Calculated properties

Crystal & Functional & Remark & E$_{TS}$ − E$_{IS}$, with the adsorbed reactant as initial state [eV] & Energy of the activated complex relative to the reactant in the gas phase [eV] \\
\hline
dissociation of adsorbed CH$_{3}$CCH into adsorbed CH$_{2}$CCH and H on Cu(111) & rev-vdW-DF2 & this method missed its lab check & 1.39 & 0.03 \\